{"compound": "vanadium in place of an tungsten atom in amorphous W39Si23N38", "system": "average over sites", "method": "DFT-r2SCAN", "remark": "not checked against measurements; a learned potential made the glass; sites were chosen for an easy hop of the host's atom", "binding energy of the solute–V_W pair at neighbouring sites (positive = bound) [eV]": -0.22, "migration energy for exchange with a neighbouring W vacancy [eV]": 0.99, "vacancy-hop activation energy relative to W self-diffusion (migration barrier difference minus binding energy) [eV]": -0.26}